Computed values

According to HSE06, the Cl$_{S}$ defect in P$_{2}$S$_{7}$ [P2$_{1}$/c, no. 14] (Wyckoff 4e, x = 0.45, y = 0.1, z = 0.62) (remark: further charges may be stable) has an E(+1/-1) - E$_{VBM}$ of 1.80 eV and an E$_{CBM}$ - E(+1/-1) of 1.16 eV.

According to r²SCAN, a sulvanite-type Cu$_{3}$NbSe$_{4}$(110) slab (terminated by half a layer of Cu$_{2}$Se$_{2}$, with CuNbSe$_{2}$ beneath, from the bulk band edges) has a conduction band minimum below the vacuum level of 3.32 eV.